DFT results

At the TPSS level, a free-standing 2D crystal of CdInAlSe4 (on the lattice of CdInAlS4) shows a mean electron effective mass of 0.18 electron masses.